First-principles data

| formula | symmetry | system | method | remark | defect formation energy [eV] |
|---|---|---|---|---|---|
| cubic AlCs3F6 | Fm-3m | neutral Al monovacancy, 40-site supercell, all Δμ = 0 relative to the elemental phases | r²SCAN+D4 | - | 17.87 |
| tetragonal Si2GeC | P-4m2 | neutral C-on-Si antisite, 32-site supercell, all Δμ = 0 relative to the elemental phases | GGA-PBEsol | - | 2.54 |
| monoclinic BiSb3Se3Te3 | Pm | neutral Te monovacancy (next to 1 Bi and 2 Sb), 40-site supercell, all Δμ = 0 relative to the elemental phases | PBE+D3(BJ) | doubtful | 1.56 |
| orthorhombic ZnHgCdTe3 | Imm2 | neutral Te self-interstitial, 30-site supercell, all Δμ = 0 relative to the elemental phases | GGA-PBEsol | doubtful: it includes the strain energy of another functional's geometry | 1.05 |